Ca4ZnO5 (space group I4/mmm), +3% uniaxial strain along [001]
functional: DFT (PBE)
cell volume per atom: 13.7 Å3/atom

Ga$_{2}$SeS (space group #186), -0.5% (0001) biaxial strain
functional: PBEsol+D3(BJ)
cell volume per atom: 21.8 Å3/atom